Simulation summary

DFT-r2SCAN gives a neutral In-on-Sb antisite in In3SbSe2 (I4/mmm) (30-atom cell) a mean outward shift of the defect site's first shell of neighbours of -0.019 Å and a largest shift of a host atom of 0.047 Å.